Calculated properties

scalar-relativistic r2SCAN run on isolated neutral Co–Zn atom pair, lowest electronic state found, classical scattering by the repulsive part of the potential, Zn striking Co at rest, by laboratory energy (remark: not checked against measurements) finished: nuclear stopping cross section (at 211 eV) = 363 eV Å², nuclear stopping cross section (at 633 eV) = 676 eV Å², nuclear stopping cross section (at 2109 eV) = 1180 eV Å², nuclear stopping cross section (at 6328 eV) = 1840 eV Å²
scalar-relativistic r2SCAN run on isolated neutral Cl–Re atom pair, lowest electronic state found, classical scattering by the repulsive part of the potential, Cl striking Re at rest, by laboratory energy (remark: not checked against measurements) finished: nuclear stopping cross section (at 119 eV) = 131 eV Å², nuclear stopping cross section (at 357 eV) = 247 eV Å², nuclear stopping cross section (at 1190 eV) = 442 eV Å², nuclear stopping cross section (at 3571 eV) = 683 eV Å²
scalar-relativistic r2SCAN run on isolated neutral Ca–La atom pair, lowest electronic state found, classical scattering by the repulsive part of the potential, La striking Ca at rest, by laboratory energy (remark: not checked against measurements) finished: nuclear stopping cross section (at 447 eV) = 748 eV Å², nuclear stopping cross section (at 1340 eV) = 1340 eV Å², nuclear stopping cross section (at 4466 eV) = 2260 eV Å², nuclear stopping cross section (at 13398 eV) = 3440 eV Å²
scalar-relativistic r2SCAN run on isolated neutral He–Rh atom pair, lowest electronic state found, classical scattering by the repulsive part of the potential, Rh striking He at rest, by laboratory energy (remark: not checked against measurements) finished: nuclear stopping cross section (at 2671 eV) = 290 eV Å², nuclear stopping cross section (at 8013 eV) = 456 eV Å², nuclear stopping cross section (at 26710 eV) = 641 eV Å², nuclear stopping cross section (at 80129 eV) = 687 eV Å²
scalar-relativistic r2SCAN run on isolated neutral He–Mn atom pair, lowest electronic state found, classical scattering by the repulsive part of the potential, He striking Mn at rest, by laboratory energy (remark: not checked against measurements) finished: nuclear stopping cross section (at 107 eV) = 16.2 eV Å², nuclear stopping cross section (at 322 eV) = 23.0 eV Å², nuclear stopping cross section (at 1073 eV) = 30.0 eV Å², nuclear stopping cross section (at 3219 eV) = 30.2 eV Å²
scalar-relativistic r2SCAN run on isolated neutral Pt–Bi atom pair, lowest electronic state found, classical scattering by the repulsive part of the potential, Bi striking Pt at rest, by laboratory energy (remark: not checked against measurements) finished: nuclear stopping cross section (at 207 eV) = 635 eV Å², nuclear stopping cross section (at 621 eV) = 1280 eV Å², nuclear stopping cross section (at 2071 eV) = 2530 eV Å², nuclear stopping cross section (at 6214 eV) = 4370 eV Å²
scalar-relativistic r2SCAN run on isolated neutral B–Os atom pair, lowest electronic state found, classical scattering by the repulsive part of the potential, Os striking B at rest, by laboratory energy (remark: not checked against measurements) finished: nuclear stopping cross section (at 1860 eV) = 472 eV Å², nuclear stopping cross section (at 5579 eV) = 840 eV Å², nuclear stopping cross section (at 18598 eV) = 1360 eV Å², nuclear stopping cross section (at 55793 eV) = 1870 eV Å²
scalar-relativistic r2SCAN run on isolated neutral H–Rb atom pair, lowest electronic state found, classical scattering by the repulsive part of the potential, Rb striking H at rest, by laboratory energy (remark: not checked against measurements) finished: nuclear stopping cross section (at 8579 eV) = 214 eV Å², nuclear stopping cross section (at 25737 eV) = 272 eV Å², nuclear stopping cross section (at 85789 eV) = 299 eV Å², nuclear stopping cross section (at 257368 eV) = 284 eV Å²
scalar-relativistic r2SCAN run on isolated neutral B–Rb atom pair, lowest electronic state found, classical scattering by the repulsive part of the potential, B striking Rb at rest, by laboratory energy (remark: not checked against measurements) finished: nuclear stopping cross section (at 113 eV) = 57.3 eV Å², nuclear stopping cross section (at 338 eV) = 90.8 eV Å², nuclear stopping cross section (at 1126 eV) = 131 eV Å², nuclear stopping cross section (at 3379 eV) = 159 eV Å²
scalar-relativistic r2SCAN run on isolated neutral Br–Re atom pair, lowest electronic state found, classical scattering by the repulsive part of the potential, Re striking Br at rest, by laboratory energy (remark: not checked against measurements) finished: nuclear stopping cross section (at 333 eV) = 683 eV Å², nuclear stopping cross section (at 999 eV) = 1330 eV Å², nuclear stopping cross section (at 3330 eV) = 2490 eV Å², nuclear stopping cross section (at 9991 eV) = 4150 eV Å²
scalar-relativistic r2SCAN run on isolated neutral Sr–Nb atom pair, lowest electronic state found, classical scattering by the repulsive part of the potential, Sr striking Nb at rest, by laboratory energy (remark: not checked against measurements) finished: nuclear stopping cross section (at 194 eV) = 476 eV Å², nuclear stopping cross section (at 583 eV) = 901 eV Å², nuclear stopping cross section (at 1943 eV) = 1610 eV Å², nuclear stopping cross section (at 5829 eV) = 2500 eV Å²
scalar-relativistic r2SCAN run on isolated neutral Ru–Os atom pair, lowest electronic state found, classical scattering by the repulsive part of the potential, Ru striking Os at rest, by laboratory energy (remark: not checked against measurements) finished: nuclear stopping cross section (at 153 eV) = 330 eV Å², nuclear stopping cross section (at 459 eV) = 682 eV Å², nuclear stopping cross section (at 1531 eV) = 1370 eV Å², nuclear stopping cross section (at 4594 eV) = 2330 eV Å²